Calculations on the Zn interstitial in AlN (neutral charge state) with r2SCAN + T-matrix (remark: not checked against measurements) yield a lowest resonant phonon-scattering frequency (sharp or broad, from the scattering phase shifts) of 2.6 THz. With HSE06 on r2SCAN geometries, we obtain for a Zn atom (bonded to 4 O; 3.09 Å from the defect) at an O vacancy (charge 0; the missing O was bonded to 1 In and 2 Ga; nearest metals Ga at 1.6 Å, Ga at 1.6 Å, In at 2.9 Å, Ga at 3.1 Å and Zn at 3.1 Å) in amorphous In-Ga-Zn-O (In:Ga:Zn = 1:2:1) (remark: such values missed their lab check; a learned potential made the glass) a quadrupole coupling C_Q of ⁶⁷Zn of -30.3 MHz.